First-principles data

[r²SCAN on HSE06 geometries] α-quartz SiO2, V_O–V_O, charge +1, spin 1/2, about C1 symmetry, nucleus: Si with 4 O at 1.61 to 1.62 Å, 3.07 Å from the atom with the most spin (remark: this charge is never the stable one): Voronoi spin population of the atom = 0.007 electrons
[PBEsol on HSE06 geometries] Si, O_i–C_i, charge +1, spin 1/2, about Cs symmetry, nucleus: Si with 4 Si at 2.32 to 2.36 Å, 3.42 Å from the atom with the most spin, mean of 2 alike (remark: sensitive to the k-mesh): Voronoi spin population of the atom = 0.026 electrons
[DD-PBE0 on HSE06 geometries] beta-Si3N4 (P63/m), Y on Si's site, charge 0, spin 1/2, about Cs symmetry, nucleus: Si with 4 N at 1.71 to 1.75 Å, 1.73 Å from the atom with the most spin: Voronoi spin population of the atom = -0.001 electrons
[DD-PBE0 on HSE06 geometries] monoclinic HfO2 (P21/c), C on O's site next to interstitial H, charge 0, spin 1/2, on the O site with 3 Hf at a mean 2.08 Å, about C1 symmetry, nucleus: Hf with 6 O at 2.08 to 2.21 Å, 1 C at 2.18 Å and 1 H at 2.24 Å, 2.18 Å from the atom with the most spin (remark: this charge is never the stable one): Voronoi spin population of the atom = 0.015 electrons
[r²SCAN on HSE06 geometries] 4H-SiC, O_C–B_C, 4H polytype, charge 0, spin 1/2, on the hexagonal site of C and the quasi-cubic site of C, about Cs symmetry, nucleus: Si with 4 C at 1.88 to 1.89 Å, 2.91 Å from the atom with the most spin: Voronoi spin population of the atom = 0.028 electrons